First-principles data

RuO2* → RuO* + O* on Ru(0001) precovered with 3.9 CO/nm², lateral cell area: 1.02 nm²; rev-vdW-DF2; transition-state Ru–O bond length for the bond being broken 2.78 Å; abs(ν_imag) at the TS, rigid slab 128 1/cm; Q_ads^TS (Bader, net) -1.23 e; ZPE(TS) − ZPE(reactant state) -0.01 eV